Calculated properties

- gas-phase dissociative ionization e⁻ + MoCpH → MoCp⁺ + H + 2 e⁻: r2SCAN-D4//ωB97X-D3(BJ) (remark: not checked against measurements; a ground state's spin is unsure) thermochemical threshold energy at 0 K 8.91 eV
- a-InGaZnO4 model prepared by cooling at 270 K/ps, Ga atom (bonded to 4 O; 3.96 Å from the defect) at interstitial H (charge -1; as H on metal; nearest metals In at 1.7 Å, Zn at 3.0 Å, Ga at 3.2 Å, Zn at 3.4 Å and Zn at 3.5 Å): r²SCAN (remark: not checked against measurements; a learned potential made the glass; usually not the lowest form at this charge; without the cell's charged background, about 0.2 eV higher per unit of positive charge; with the core hole its sign may differ) initial-state Ga 1s binding-energy shift (relative to its element's mean in the defect-free film) -0.17 eV, initial-state Ga 1s binding-energy shift (relative to the same atom without the defect) -0.20 eV
- butanal adsorbed on dried amorphous SiO2, with strained, exposed Si and 1.4 free OH per nm², coverage 0.69 per nm², intact: RPBE-D3//r2SCAN+rVV10 (remark: the same calculation in r2SCAN+rVV10 missed its lab check; one small patch, and a learned potential made the glass; the surface is metastable, as it has a lower form; at best metastable, as a reacted form is lower in r2SCAN+rVV10) adsorption energy (negative if bound) -1.02 eV
- 2H-WSe2 [P63/mmc, hexagonal], Sr-for-W substitution (Sr_{W}): DD-RSH-CAM (remark: a further charge may be stable) highest stable charge 0.00 e
- gas-phase dissociation In(OiPr)3 → In(OiPr)2 + OiPr: ωB97M-V//ωB97X-D3(BJ) (remark: not checked against measurements) bond dissociation energy at 0 K 3.12 eV
- V_O in an amorphous-HfO2 stack between Ti3AlC(001) electrodes, 1.8 Å from the electrode's outer plane at interface 1, at a site bonded to 1 Al + 2 Hf, 7.2×10¹³ per cm²: LAK (remark: one site in one model) number of Bader electrons that the electrode gains from the defect 1.08
- a free-standing (001) film of 2 cation layers cut from brookite (Pbca) TiO2, indexed on a 9.2 × 5.4 × 5.1 Å cell, bare: r2SCAN+rVV10 (remark: not checked against measurements; the film left that phase as it relaxed, and what it became depends on the search) excess stress per face along the cell's 5.44 Å edge (positive if tensile) -1.22 N/m, excess stress per face perpendicular to the cell's 5.44 Å edge (positive if tensile) -0.70 N/m, magnitude of the shear excess stress per face along the cell's 5.44 Å edge 0.01 N/m
- third intermediate in the aqueous cleavage of the Si-N bond of Si(NH2)2(OH)-NHSiH3 (a cluster model of silicon nitride) by two HF, 3 further explicit waters, etchant at 1 mol/L, its parts already together, associative path; at this point: adduct: B3LYP-D4/C-PCM Si-N distance (bond to the leaving group) 1.780 Å
- Si27C18O45H54 supercell representing low-k OSG (SiCOH) with 2 terminal methyls per 3 Si, reaction Si-O + NH3 → Si-NH2 + H-O of one molecule with one Si-O bond, at one 1.63 Å bond picked for a low transition state, with the attacked Si bonded to 4 O, and the leaving O to 2 Si at an angle of 126° to the bond: r2SCAN on r2SCAN+rVV10 geometries (remark: barely checked against measurements; the glass is a bond-switching model; probably about 0.2 eV too low, to judge by coupled cluster on molecules) transition-state energy (relative to the free gas and the empty glass) 1.13 eV, activation barrier (from the molecule's lowest state beside the bond) 1.34 eV
- a shorted capacitor of wurtzite AlN (0001) between SrO-ended SrVO3(001) electrodes, 8 cation planes thick, cubic perovskite SrVO3 strained to fit the film, single domain: r2SCAN+rVV10 (remark: not checked against measurements) mean out-of-plane polar cation-anion offset in the bulk 0.59 Å
- [Ce(SO4)2(H2O)6]⁻ anion in water, tricapped trigonal prismatic, doublet, ligand bound by 3 sulfuryl O; ligand, in any protonation state: sulfate: B3LYP-D4/C-PCM with no outer waters O-H bond length of the most positive H 0.970 Å, zero-point energy 467.5 kJ/mol, coordination number of Ce 9
- dissociative electron capture by gaseous BH(OH) to form the BH⁻ anion and neutral OH: PBE0-D3(BJ)//ωB97X-D3(BJ) (remark: not checked against measurements) thermochemical threshold energy at 0 K 5.44 eV
- Si-N bond breaking by H2O (aqueous, Si3N4 cluster model Si(NH2)2F-NHSiH3), 2 further explicit waters, in pure water, associative path: B3LYP-D4/C-PCM (remark: this method missed its lab check; ωB97M-V's Si-N barriers are far below those from measured etch rates) Gibbs energy rise at 25 °C (between the two points that set ωB97M-V's barrier) 69.5 kJ/mol
- reaction AlH(CH3)2* + TaCl5* → AlH(CH3)2Cl* + TaCl4* on the Al-terminated Al3Ta(110) surface: harmonic transition-state theory on RPBE//rev-vdW-DF2 (remark: the program warned about an electronic state) log10 of the backward rate constant in s⁻¹ (300 °C, per site at unit coverages) -3.1
- clean platinum (111) surface, reaction Ru(tmm)(CO)3 → Ru(tmm)(CO)2* + CO* (Ru(tmm)(CO)3 = tricarbonyl(trimethylenemethane)ruthenium) at a full inhibitor layer of acetylacetone (enol) (bound by Hacac → C5H7O2* + ½ H2; 2.4 per nm²), less one molecule per cell,, 1.67 nm² cell: r2SCAN+rVV10 (remark: not checked against measurements) transition-state energy (relative to the separated reactants) -2.59 eV, activation barrier (from the adsorbed state) 0.18 eV, shift of the transition-state energy by the inhibitor (inhibited less uninhibited surface, each at its best site) 1.10 eV, reaction energy (from the separated reactants to the adsorbed products) -2.61 eV
- O2(a) → 2 O(a) over Rh(111): harmonic transition-state theory on r2SCAN+rVV10//rev-vdW-DF2 (remark: the same calculation in rev-vdW-DF2 missed its lab check on barriers; the slab's lower magnetic state isn't used) log10 of the forward rate constant in s⁻¹ (200 °C) 11.6, log10 of the forward rate constant in s⁻¹ (300 °C) 11.9, log10 of the forward rate constant in s⁻¹ (400 °C) 12.0, log10 of the backward rate constant in s⁻¹ (300 °C, per site at unit coverages) -13.4, log10 of the reaction probability per collision from the gas (300 °C) 0.0